First-principles data

crystal & space group & system & method & result \\
\hline
BaCuZn2 & R3m & - & r²SCAN+SOC & N(E) within ~0.2 eV of E$_{F}$ 0.549 states/eV per atom; average Fermi velocity 5.534 10⁵ m/s \\
TaWSe$_{2}$Te$_{2}$ & P$\bar{6}$m2, #187 & - & HSE06 hybrid DFT & N(E) within ~0.2 eV of E$_{F}$ 0.477 states/eV per atom \\
CdCuGe2P4 & I-4 & - & HLE17 & N(E) within ~0.2 eV of E$_{F}$ 0.540 states/eV per atom \\
SrY2P & R-3m & on the lattice of CaY2P & r2SCAN meta-GGA & N(E) within ~0.2 eV of E$_{F}$ 0.946 states/eV per atom; average Fermi velocity 2.388 10⁵ m/s; direction-averaged Drude plasma frequency 2.387 eV; Drude ħω_p (ab-plane component) 2.779 eV; ω$_{p}$ ∥ c 1.285 eV; ⟨ρλ⟩ (orientational average) 24.92 10⁻¹⁶ Ω m² \\
Pd$_{4}$Ag & R$\bar{3}$m, #166 & - & r2SCAN meta-GGA & N(E) within ~0.2 eV of E$_{F}$ 1.532 states/eV per atom \\
Al$_{2}$B$_{3}$N$_{4}$Sb & Imm2, #44 & - & optB88-vdW & N(E) within ~0.2 eV of E$_{F}$ 0.112 states/eV per atom \\
Cu$_{3}$Sb & I4/mmm, #139 & - & GGA-PBEsol & N(E) within ~0.2 eV of E$_{F}$ 0.359 states/eV per atom; average Fermi velocity 8.791 10⁵ m/s; direction-averaged Drude plasma frequency 7.779 eV; Drude ħω_p (ab-plane component) 7.776 eV; ω$_{p}$ ∥ c 7.786 eV; ⟨ρλ⟩ (orientational average) 8.095 10⁻¹⁶ Ω m² \\
Zr$_{2}$TiCu & P4/mmm, #123 & +3% biaxial strain in the (100) plane & GGA-PBEsol & N(E) within ~0.2 eV of E$_{F}$ 0.815 states/eV per atom; average Fermi velocity 2.770 10⁵ m/s; elastic strain energy 19.50 meV atom⁻¹; average in-plane normal stress (+ tensile, − compressive) 5.536 GPa \\
Ti4AlAsN2 & P-6m2 & - & HISS & N(E) within ~0.2 eV of E$_{F}$ 0.320 states/eV per atom \\
Zr$_{4}$PdAg & Cmmm, #65 & on the lattice of Zr4PdCu & AM05 & N(E) within ~0.2 eV of E$_{F}$ 0.575 states/eV per atom \\
RuNi & Pmmn & - & AM05 & N(E) within ~0.2 eV of E$_{F}$ 1.071 states/eV per atom; average Fermi velocity 3.448 10⁵ m/s \\
Ta$_{2}$W & P4/nmm, #129 & - & GGA-PBEsol & N(E) within ~0.2 eV of E$_{F}$ 0.836 states/eV per atom \\
PbSiC3 & R-3m & - & optB88-vdW & N(E) within ~0.2 eV of E$_{F}$ 0.115 states/eV per atom \\
Mo4InGeC2 & P-6m2 & - & r²SCAN+SOC & N(E) within ~0.2 eV of E$_{F}$ 0.512 states/eV per atom \\
BaZn$_{2}$GaGe & I$\bar{4}$m2, #119 & on the lattice of BaAu2GaGe & HSE06 hybrid DFT & N(E) within ~0.2 eV of E$_{F}$ 0.349 states/eV per atom \\
Hf$_{3}$CN$_{2}$ & I4/mmm, #139 & - & BEEF-vdW & N(E) within ~0.2 eV of E$_{F}$ 0.235 states/eV per atom \\
PdPtGe & P4/nmm, #129 & - & HSE06 hybrid DFT & N(E) within ~0.2 eV of E$_{F}$ 0.129 states/eV per atom \\
Ti$_{3}$FeAl$_{4}$ & P4/mmm, #123 & - & PBEsol+SOC & N(E) within ~0.2 eV of E$_{F}$ 0.961 states/eV per atom \\
BaAlAu$_{2}$Zn & I$\bar{4}$m2, #119 & on the lattice of BaMgAu2Zn & WC & N(E) within ~0.2 eV of E$_{F}$ 0.494 states/eV per atom \\
molybdenum copper boride (Mo2CuB2) & Immm, #71 & - & r²SCAN+SOC & N(E) within ~0.2 eV of E$_{F}$ 0.351 states/eV per atom \\
LaCuGa6 & P4/mmm & on the lattice of LaAgGa6 & r²SCAN+SOC & N(E) within ~0.2 eV of E$_{F}$ 0.231 states/eV per atom \\
Hf$_{2}$Ti$_{2}$O & P4/mmm, #123 & +2% uniaxial strain along [110], other dimensions held & GGA-PBEsol & N(E) within ~0.2 eV of E$_{F}$ 0.849 states/eV per atom; elastic strain energy 4.981 meV atom⁻¹; stress along the uniaxial loading direction (positive for tension) 5.142 GPa \\
SrLaAgCu & F-43m & - & r2SCAN meta-GGA & N(E) within ~0.2 eV of E$_{F}$ 0.756 states/eV per atom; average Fermi velocity 4.266 10⁵ m/s; direction-averaged Drude plasma frequency 4.291 eV; ⟨ρλ⟩ (orientational average) 13.61 10⁻¹⁶ Ω m² \\
VWCu$_{2}$ & Cmmm, #65 & - & HSE06 hybrid DFT & N(E) within ~0.2 eV of E$_{F}$ 0.671 states/eV per atom; average Fermi velocity 4.223 10⁵ m/s; G$_{VRH}$ 67.37 GPa; Hill Young's modulus E$_{H}$ 182.2 GPa; polycrystalline Poisson's ratio ν (Hill average) 0.352; polycrystalline longitudinal sound velocity 5.087 km/s \\